Computed values

compound  system  functional  remark  log10 of the reaction probability per collision from the gas (300 °C, if the layer doesn't block it)
surface reaction Si₃H₈_ad → SiH₃SiH₂SiH₂_ad + H_ad on Si-terminated TaSi₂(101̄2) in the presence of 15.7 coadsorbed F per nm²  1.53 nm² surface supercell  harmonic transition-state theory on r²SCAN+rVV10//rev-vdW-DF2  the same calculation in rev-vdW-DF2 missed its lab check on clean surfaces' barriers; the layer has a lower arrangement that the search missed; the surface itself rearranges; counts from the reactant's rearranged layer; the search may have missed a lower arrangement of the layer; may include a further rebuilding of the surface  -8.5